DFT results

Compound	Symmetry	Case	Functional	Remark	WF [eV]
Ca2Pd6Sb3(10-10) surface	P-62m, hexagonal	t_film = 13.2 Å	optB88-vdW	-	3.89
Ga2AlAsTe3	Cm	(010) surface, 6.1 Å film	PBEsol	doubtful	4.58
Ba6PN2(010) surface	C2/m, monoclinic	t_film = 6.2 Å	HSE06	-	2.38
PtAu4Ag(010) surface	Cmc2_1, orthorhombic	t_film = 14.8 Å	r2SCAN	doubtful: the cells may differ in a second way, such as a distortion that only some of them made, so their differences needn't come from the stated change	5.04
Ca3Pd4Bi2	C2/m	(110) surface, 8.4 Å film	r2SCAN+SOC	-	3.51
Ir6Al2B	-	(111) film, about 9 Å thick (on the ordered crystal's own axes), with Cd for the outermost Al	HSEsol	-	5.29
TiTa2Ru4Al(11-20) surface	R-3m, rhombohedral	t_film = 6.5 Å	WC	-	4.45
VPt7(100) surface	I4/mmm, tetragonal	t_film = 7.8 Å	r2SCAN	-	5.42
WReS2Se2	Cm, monoclinic	atomically thin sheet, 1-layer-thick film	MS-B86bl	-	4.02
Y3Ni2Si2	Immm	(010) surface, 6.1 Å film	HSE06	-	3.68
PtPdTe3S	-	Cu substituting for Pt in a sheet, 1 in 4	SCAN+rVV10	doubtful: the cell isn't fully relaxed	4.68
Ta3W2Mo2	P-1	(001) surface, 11.9 Å film	r2SCAN+rVV10	-	4.49
LaCu2	-	slab cut parallel to the (110) plane, thickness t ≈ 13 Å	PBEsol	-	3.22
SnGeTe3	P-31m	sheet, 3 layers	r2SCAN+rVV10	-	4.91
Sr2Ir	-	slab cut parallel to the (110) plane, ~8 Å thick, outermost Ir replaced by Co	PBEsol	-	2.78
CaPd2Sn(010) surface	Pmmn, orthorhombic	t_film = 10.2 Å	r2SCAN+D3(BJ)	-	3.92
Zr4TiIn5(110) surface	P4/mmm, tetragonal	t_film = 6.5 Å	BEEF-vdW	-	4.06
Cu8Al3(100) surface	C2/m, monoclinic	t_film = 11.9 Å	r2SCAN	-	4.42
PtAgCu5Al(11-20) surface	R3m, rhombohedral	t_film = 6.2 Å	r2SCAN	-	4.73
NbGeTe4	Cmc2_1, orthorhombic	atomically thin sheet, 1-layer-thick film	HSE06+D3(BJ)	-	4.49
Li2OsCl6	R-3, rhombohedral	atomically thin sheet, 2 layers thick	TM	-	6.13
SrIrZnSn(11-20) surface	R3m, rhombohedral	t_film = 8.8 Å	mBEEF	-	3.86
Nb5Mo	P4/mmm	(110) surface, 6.9 Å film	HSE06	-	4.68
Fe3Pt(100) surface	I4/mmm, tetragonal	t_film = 5.5 Å	PBEsol	-	4.74